DFT results

(0001)-oriented wurtzite-phase ZnO, surface-hydroxylated to 5.6 bridging OH groups/nm², surface Zn atom (bonded to H and 3 O; 1.4 Å below the adsorbate-free surface's top heavy atom) beside intact adsorbed trisilylamine, adsorption density 0.92 nm⁻² / HSE06 ΔSCF on r2SCAN+rVV10 geometries (remark: its lab check passed, but had no case like this; the slab has an unscreened polarization field; the slab's own field lowers the top's lines by roughly 0.2 eV against the substrate's; at best metastable, as a reacted form is lower; a bond of the surface opens) / XPS chemical shift of Zn 2p3/2 from the substrate component 0.39 eV